Calculated properties

Compound & Case & Functional & Remark & Initial-state mean Bader charge of the surface indium atoms that go on to bond 3 added F [e] & Q_Bader (mean, after modification) of surface In bonded to 3 added F [e] & Initial mean bond distance to back-bonded O neighbours, intact bonds, for surface In that takes up 3 added F [Å] & Post-modification average In–O back-bond distance (unbroken bonds) at surface In sites with 3 added F [Å] \\
\hline
initially bare bixbyite In2O3(111) surface after replacement of 6.8 O/nm² with F (2 F per O replaced) & 1.78 nm² supercell & r2SCAN+rVV10 & a rebuilt layer, which a real surface needn't reach & 1.91 & 2.06 & 2.196 & 2.168 \\